β-Si3N4(10-10) with 4.5 NH2 and 4.5 NH per nm², reaction N-H* + Hf(NMe2)4 → N-Hf(NMe2)3* + HNMe2 (first ligand exchange), 1.32 nm² cell
functional: transition-state theory on r2SCAN+rVV10
remark: this method missed its lab check on barriers
log10 k (s⁻¹) for barrier crossing from the adsorbed state, 100 °C: 9.7
log10 k (s⁻¹) for barrier crossing from the adsorbed state, 200 °C: 10.3
log10 k (s⁻¹) for barrier crossing from the adsorbed state, 300 °C: 10.7
log10 k (s⁻¹) for barrier crossing from the adsorbed state, 400 °C: 11.0

aqueous cleavage of the Si-Cl bond of Si(OSiH3)2(OH)-Cl (a cluster model of SiO2 with leftover Cl) by HF, associative attack at 1 molar etchant, with 3 more water molecules included explicitly
functional: r2SCAN-D4/SMD//B3LYP-D4
remark: this method missed its lab check
free energy of activation ΔG_act (25 °C, max. rise from reactants or any prior minimum): 40.5 kJ/mol
per-bond log10 TST rate (rate in s⁻¹) for 1 M etchant at T = 25 °C: 5.7

amorphous SiO2 with 4.1 OH per nm², etch step (*O)3Si(OH) + HCl(g) → (*O)2SiCl(OH) + *OH (HCl breaking the Si-O back bond), at a site where one Si atom starts bonded to O at 1.60, O at 1.63, O at 1.64, O at 1.64 Å, 1.45 nm² cell
functional: rev-vdW-DF2//r2SCAN+rVV10
remark: r2SCAN+rVV10 missed its lab check on barriers; one patch of a glass that a learned potential made; one site of one small amorphous model; the surface is metastable, as it has a lower form
reaction barrier with respect to the adsorbed reactant: 1.35 eV
E_TS relative to the separated reactants: 1.03 eV
activation barrier in the reverse direction: 1.44 eV

Si3N4 on the polar planes of Al0.25Ga0.75N, N atom (bonded to 1 H at 1.02 Å and 3 Si at 1.79 to 1.90 Å; 3.5 Å from the defect's centre; 3.2 Å into the amorphous Si3N4 from the interface at the metal face (0001) of Al0.25Ga0.75N) at an N vacancy (charge -1; 3.4 Å into the amorphous Si3N4 from the interface at the metal face (0001) of Al0.25Ga0.75N) in a stack
functional: PBEsol ΔSCF on HSE06 geometries
remark: atoms' shifts narrowly missed their lab check; one small model of the interface
N 1s CLS vs. the same atom with the defect absent: 1.60 eV
initial-state component of the N 1s CLS vs. the same atom in the defect-free cell: 1.78 eV
N 1s ΔBE, final-state part (with defect minus without, same atom): -0.18 eV

hydroxylated (-111) surface of monoclinic HfO2 with 2.3 terminal and 2.3 bridging OH groups per nm², surface Hf atom (bonded to 6 O, and to Cl of the adsorbate; 1.6 Å below the adsorbate-free surface's top heavy atom) beside the adsorbed product of the step O-H* + HfCp2Cl2 → O-Hf(C5H5)2Cl* + HCl, adsorption density 0.76 nm⁻²
functional: r2SCAN+rVV10
remark: the product may have lower forms
minimum Hf–O bond length: 2.05 angstrom
longest Hf-O bond distance: 2.24 angstrom
r(Hf_surf–Cl_ads): 2.77 angstrom

wurtzite AlN containing 16.7 at.% lanthanum relative to total cations, (0001) film, in-plane biaxial strain -3%, a single quasi-random Al40La8N48 configuration
functional: r2SCAN+rVV10
V per cation: 22.73 Å^3
axial ratio: 1.683
mean internal coordinate u: 0.3737
average in-plane stress (positive = tensile, negative = compressive): -11.5 GPa

WN [Pm-3m], N-site Au
functional: PBEsol on r2SCAN geometries
remark: not checked against measurements
heat of solution of gold (references: bulk Au, N2): 5.43 eV

the gas-phase ligand exchange AlF3 + SiH2Cl2 → AlClF2 + SiH2ClF
functional: transition-state theory with Eckart tunneling on r2SCAN-D4//ωB97X-D3(BJ)
remark: not checked against measurements; overstated, as the saddle lies below the reactants
decadic logarithm of the reaction rate constant in cm³ per molecule per second at 100 °C in the high-pressure limit: -11.6
decadic logarithm of the reaction rate constant in cm³ per molecule per second at 200 °C in the high-pressure limit: -12.2
decadic logarithm of the reaction rate constant in cm³ per molecule per second at 300 °C in the high-pressure limit: -12.5
decadic logarithm of the reaction rate constant in cm³ per molecule per second at 400 °C in the high-pressure limit: -12.7